{"compound": "O6V2Zn", "space_group": "Amm2, orthorhombic", "system": "neutral He interstitial, 36-atom cell, from the pure elements", "method": "r²SCAN", "energy of formation [eV]": 0.05}
{"compound": "(001)-oriented Pd2Ti surface", "space_group": "I4/mmm, tetragonal", "system": "12.9 Å film", "method": "r²SCAN", "mean distance to the closest neighbouring atom [angstrom]": 2.666, "film thickness t from the outermost nuclear positions [angstrom]": 11.40, "shortest interatomic contact [angstrom]": 2.646}
{"compound": "BaAu3TlIn2", "space_group": "Pm", "method": "TM", "density of states within about 0.4 eV of the Fermi energy [states/eV per atom]": 0.398}
{"compound": "(010)-oriented Cu2HfS4Tl2 surface", "space_group": "C2/m, monoclinic", "system": "7.4 Å film", "method": "LDA", "remark": "doubtful: it includes the strain energy of another functional's geometry", "surface energy σ [J m⁻²]": 0.66}
{"compound": "(10-10)-oriented Cu2V surface", "space_group": "P6/mmm, hexagonal", "system": "17.9 Å film", "method": "optB86b-vdW", "E_vac − E_F [eV]": 5.24}
{"compound": "(10-10)-oriented Cu6TaTi2 surface", "space_group": "P6/mmm, hexagonal", "system": "12.6 Å film", "method": "LDA", "remark": "doubtful: it includes the strain energy of another functional's geometry", "surface energy σ [J m⁻²]": 2.85}
{"compound": "Mo2V", "space_group": "I4/mmm, tetragonal", "system": "neutral H interstitial, 27-atom cell", "method": "BEEF-vdW", "density of states within about 0.4 eV of the Fermi energy [states/eV per atom]": 0.579}
{"compound": "(11-20)-oriented Bi2La3Te surface", "space_group": "P-3m1, trigonal", "system": "9.2 Å film", "method": "LDA", "E_vac − E_F [eV]": 3.54}
{"compound": "CaGe2Rh2", "space_group": "P4/nmm, tetragonal", "method": "r²SCAN", "a [angstrom]": 4.219, "c-axis length [angstrom]": 10.01}
{"compound": "La2Ag4ZnAl3", "space_group": "C222", "method": "optPBE-vdW", "density of states within about 0.4 eV of the Fermi energy [states/eV per atom]": 0.689}
{"compound": "c-In2O3", "system": "Fe incorporated on the In sublattice (site 1 of 2), 1 in 16", "method": "vdW-DF2", "remark": "doubtful: it includes the strain energy of another functional's geometry", "substitution energy E_sub [eV]": 0.55}
{"compound": "(100)-oriented CrRh surface", "space_group": "Cmmm, orthorhombic", "system": "11.4 Å film", "method": "mBEEF", "remark": "doubtful: it includes the strain energy of another functional's geometry", "surface energy σ [J m⁻²]": 2.80}
{"compound": "Co2Pd6Ni", "space_group": "Fmmm", "system": "(100) surface, 5.7 Å film", "method": "HSE06", "remark": "doubtful: the cells may be in different spin or electronic states, so their differences needn't come from the stated change", "magnetization M [Bohr magnetons per atom]": 0.82}
{"compound": "Ba2Ag3ZnAl4", "space_group": "P-4m2", "system": "neutral Zn-on-Al antisite (site 3 of 3), 30-atom cell", "method": "HSE06", "density of states within about 0.4 eV of the Fermi energy [states/eV per atom]": 0.443}
{"compound": "(11-20)-oriented Nb4Rh surface", "space_group": "R-3m, rhombohedral", "system": "9.1 Å film", "method": "r2SCAN-L", "E_vac − E_F [eV]": 4.31}
{"compound": "AsGaPt5", "space_group": "P4/mmm, tetragonal", "system": "neutral Ga on the As site, 28-atom cell", "method": "HSE06", "density of states within about 0.4 eV of the Fermi energy [states/eV per atom]": 0.263}
{"compound": "GeSSe7Sn3", "space_group": "Cm, monoclinic", "system": "Te incorporated on the Se sublattice (site 6 of 7), 1 in 21", "method": "LDA", "remark": "doubtful: it includes the strain energy of another functional's geometry", "substitution energy E_sub [eV]": 0.53}
{"compound": "PtAuAg2", "space_group": "R-3m", "system": "(11-20) surface, 4.2 Å film", "method": "EAM (force field)", "surface energy σ [J m⁻²]": 1.55}
{"compound": "(11-20)-oriented Co2Rh3Ru3 surface", "space_group": "R-3m, rhombohedral", "system": "5.3 Å film", "method": "r²SCAN", "remark": "doubtful", "magnetization M [Bohr magnetons per atom]": 0.93}
{"compound": "(110)-oriented Al2CuNiRu surface", "space_group": "I4mm, tetragonal", "system": "4.2 Å film", "method": "r²SCAN", "mean distance to the closest neighbouring atom [angstrom]": 2.440, "film thickness t from the outermost nuclear positions [angstrom]": 2.222, "shortest interatomic contact [angstrom]": 2.360}
{"compound": "A15 GeNb3", "system": "Zn incorporated on the Nb sublattice, 1 in 24", "method": "HSE06", "density of states within about 0.4 eV of the Fermi energy [states/eV per atom]": 0.676}
{"compound": "CuPt", "space_group": "Pm-3m, cubic", "method": "PET-OMAD-S (machine-learned potential)", "average volume per atom [Å^3/atom]": 13.2}
{"compound": "Al7PAs6", "space_group": "Cm", "system": "Si substituting for As (site 6 of 6), 1 in 18", "method": "r2SCAN+SOC", "substitution energy E_sub [eV]": 2.57}
{"compound": "MnNa2Se4Sn", "space_group": "I-4, tetragonal", "method": "PBEsol", "a [angstrom]": 6.823, "c-axis length [angstrom]": 9.658}
{"compound": "(10-10)-oriented Al6MnSi2 surface", "space_group": "P-62m, hexagonal", "system": "5.9 Å film", "method": "HSE12s", "remark": "doubtful: it includes the strain energy of another functional's geometry", "surface energy σ [J m⁻²]": 0.54}
{"compound": "(001)-oriented Mg3PdZn surface", "space_group": "C2/m, monoclinic", "system": "11.3 Å film", "method": "r2SCAN+SOC", "density of states within about 0.2 eV of the Fermi energy [states/eV per atom]": 0.417}
{"compound": "(11-20)-oriented CsF6I surface", "space_group": "R-3, rhombohedral", "system": "8.1 Å film", "method": "HISS", "CBM depth below vacuum [eV]": 2.74}
{"compound": "NOSc2", "space_group": "R-3m, rhombohedral", "system": "Zr incorporated on the Sc sublattice, 1 in 26", "method": "HSE06", "substitution energy E_sub [eV]": 0.91}
{"compound": "(110)-oriented PtRhW surface", "space_group": "I4mm, tetragonal", "system": "9.7 Å film", "method": "PBEsol", "calculated VBM–CBM gap [eV]": 0.00}
{"compound": "Ga3InPSb3", "space_group": "Amm2, orthorhombic", "system": "S incorporated on the Sb sublattice (next to 3 Ga and 1 In), 1 in 12", "method": "PBEsol", "calculated energy gap between occupied and unoccupied states [eV]": 0.000}
{"compound": "AgAu2GeSr", "system": "thin film exposing the (010) face, about 9 Å thick ({100} on the underlying tetragonal axes)", "method": "optB86b-vdW", "E_vac − E_F [eV]": 3.80}
{"compound": "AlCo2Cu2", "space_group": "R-3m, rhombohedral", "method": "r²SCAN", "remark": "doubtful: a missing or small moment may come from starting with too little spin, or none", "density of states within about 0.4 eV of the Fermi energy [states/eV per atom]": 0.837}